compound & space group & system & method & remark & result & observed \\
\hline
monoclinic Ni$_2$Sr$_3$As$_4$ & C2/c, no. 15 & - & DFT (PBE) & - & highest spin moment of any atom 0.000 Bohr magnetons & - \\
rhombohedral FeAuOS & R3m, no. 160 & -1.2% biaxial strain in the (0001) plane & rev-vdW-DF2 & - & highest spin moment of any atom 1.669 Bohr magnetons; energy relative to the unstrained structure 3.098 meV/atom; average in-plane stress (tensile positive) -2.740 GPa & - \\
monoclinic RuHfSr$_2$O$_6$ & C2/m, no. 12 & - & HSEsol & - & highest spin moment of any atom 1.208 Bohr magnetons & - \\
hexagonal barium manganite & P6$_3$mc, no. 186 & +1.5% biaxial strain in the (0001) plane & WC & - & highest spin moment of any atom 2.704 Bohr magnetons & unstrained BaMnO3 (hexagonal, P63/mmc): ordered moment = 3 μB (for Mn, 1.8 K) \\
rhombohedral PtMnF$_6$ & R$\bar{3}$, no. 148 & - & HSEsol & not the ground state & highest spin moment of any atom 4.122 Bohr magnetons & - \\
monoclinic iron metagermanate & C2/c, no. 15 & +3% biaxial strain in the (001) plane & r2SCAN meta-GGA & - & highest spin moment of any atom 3.400 Bohr magnetons & - \\
AlCrBr$_6$ & - & free-standing 2D crystal, on the lattice of CrFeBr6 & DFT (PBEsol) & - & highest spin moment of any atom 2.729 Bohr magnetons & - \\
hexagonal NiKN$_3$O$_9$ & P$\bar{6}$c2, no. 188 & - & r2SCAN meta-GGA & - & highest spin moment of any atom 1.660 Bohr magnetons & - \\